formula	space group	system	functional	Bader charge of one Al atom 2.9 Å from the defect center [e]	partial charge q from Bader analysis of one O atom 3.0 Å away from the defect center, the lower in signed value of 2 types there [e]	Bader charge of one O atom 3.0 Å from the defect center (higher value of the 2 types at that distance) [e]	Bader charge of one Al atom 3.2 Å from the defect center [e]	Bader charge of one O atom 3.2 Å from the defect center [e]	Bader charge of one O atom 3.4 Å from the defect center [e]
α-alumina	R-3c	(Zn_Al–V_O) defect complex, charge state +1	DFT-r2SCAN	2.50	-1.68	-1.62	2.52	-1.69	-1.69